Crystal, Method, Remark, Result
"BiOBr(001) [P4/nmm]/Sb₂S₃(101) [Pnma], fit 2", r2SCAN+rVV10 with HSE06 band edges, -, hole barrier from BiOBr into Sb₂S₃ -1.27 eV; electron barrier from Sb₂S₃ into BiOBr -0.259 eV
"Ba₂Nb₅O₉(001) [P4/mmm] deposited on C(110) [Fd-3m], fit 3", r2SCAN+rVV10 with HSE06 band edges, this method failed a lab check: a barrier's change between two metals on one substrate, electron Schottky barrier 3.93 eV; hole Schottky barrier 1.37 eV